| compound | symmetry | system | method | remark | magnetic moment per atom [μB/atom] |
|---|---|---|---|---|---|
| EuCdPb | P63mc | (11-20) surface, 10.0 Å film | HSE06 | - | 2.34 |
| holmium dodecaboride(001) surface | Fm-3m | 7.4 Å thin film | PBEsol+U | - | 0.32 |
| Fe2NpSi2 | I4/mmm | - | N12 | - | 0.55 |
| Co2Pt(100) surface | Pnma | 7.7 Å thin film | HSE06 | doubtful: the cells may be in different spin or electronic states, so their differences needn't come from the stated change | 1.52 |
| cobalt dioxide | R-3m | two-dimensional structure, 4L | r²SCAN | - | 0.33 |
| neptunium diarsenide(100) surface | P4/nmm | 9.8 Å thin film | r²SCAN | - | 1.01 |
| AlAsC2Mn4 | P-6m2 | - | HISS | - | 1.39 |
| Al2MnV | - | (110) thin film, t ≈ 12 Å, outermost Al atoms replaced with In | r²SCAN | doubtful | 0.14 |
| PrAuAl | Pnma | - | HSE06 | - | 0.78 |
| Al4FeMn(101) surface | P4/mmm | 11.3 Å thin film | PBEsol | doubtful | 0.18 |
| FeMn2Sn(110) surface | F-43m | 4.2 Å thin film | HSE06 | - | 2.83 |
| GdKO3Pd(100) surface | C2/m | 12.5 Å thin film | HSE06 | - | 1.17 |
| Al2Co3Cu | P3m1 | - | PBEsol | doubtful | 0.53 |
| K2MoRbSe4 | I-42m | - | r²SCAN | - | 0.12 |
| Cl6Cs2CuMn | I4/mmm | - | PBEsol+SOC | - | 0.40 |
| NbO4V(010) surface | Pbcn | 17.2 Å thin film | r²SCAN | - | 0.33 |
| cesium manganese bromide(10-10) surface | P6_3/mmc | 6.5 Å thin film | PBEsol | not the ground state | 1.00 |
| manganese tetraboride | Pnnm | - | mBEEF | - | 0.13 |
| B2 AuTm | - | - | WC | - | 0.67 |
| BaO6Ru2Sr | Imm2 | - | HSE06 | - | 0.40 |
| CoFe4Mn(11-20) surface | P3m1 | 4.9 Å thin film | PBEsol | doubtful: the cells may differ in a second way, such as a distortion that only some of them made, so their differences needn't come from the stated change | 1.93 |
| CoNiRu2(11-20) surface | P-6m2 | 5.2 Å thin film | PBEsol | - | 0.56 |
| Co5Ga2Mn(100) surface | I4/mmm | 6.0 Å thin film | HISS | - | 1.65 |
| Sc2Co3Al | - | (10-10) film, about 9 Å thick (on the ordered crystal's own axes) | HSE12s | - | 0.72 |